Computed values

vdW-DF-cx gives the Fe_Ga defect (next to 2 As and 2 Sb) in Ga3As2Sb [Imm2, #44] (with 6.67% iron) (remark: doubtful: the moment doesn't fit the electron count, so bands are partly filled on this k-mesh) a net spin moment of the cell of 3.196 μB and a largest spin moment on one atom of 2.799 μB.

MACE-MPA-0 (machine-learned potential) predicts that a SnSi2CGe2(100) slab [Imm2, #44] (5.4 Å slab) has a surface energy of 0.61 J/m2.

DFT (PBEsol) gives a B3SbAs2(010) slab [Imm2, #44] (10.5 Å slab) (remark: doubtful) a work function of 4.77 eV.

DFT (PBEsol) predicts that the As_S defect in zinc(II) sulfide [R3m, #160] ((111)-oriented, in-plane biaxial strain of -1%, 1 of 16 sites doped) has a substitution energy of 2.69 eV.

r2SCAN meta-GGA predicts that a two-dimensional structure of TiW2SSe5 has an energy of formation of -0.80 eV/atom.

DFT (PBEsol) gives a Li4BaN2(110) slab [I4_1/amd, #141] (6.8 Å slab) an electron affinity of 1.86 eV.

rev-vdW-DF2 predicts that a two-dimensional structure of lead(II) selenide [Cmcm, #63] (2-layer) has an ionization energy of 4.63 eV.

HSE06 hybrid DFT predicts that a diamond cubic silicon(111) slab [Fd-3m, #227] (H-passivated thin film, t = 12.6 Å) has a calculated smallest direct gap of 2.390 eV. As measured, bulk Si (Fd-3m) has a smallest direct gap of 3.4 eV (298 K, at Γ).